[r2SCAN] amorphous In2O3 (in cells of 150 atoms) (remark: a learned potential made the glass): fraction of In atoms with coordination number 5 = 38 %, fraction of In atoms with coordination number 6 = 59 %, fraction of In atoms with coordination number 7 = 3 %